Calculated properties

We ran r²SCAN+rVV10 on the (302) orthorhombic Zr2S surface in No. 62 (remark: perhaps lowered by a distortion) and found that its specific surface energy is 1.70 J/m².
We ran r2SCAN on the (11-21) hexagonal Al2Pt3Sr surface in No. 191 and found that its specific surface energy is 1.38 J/m².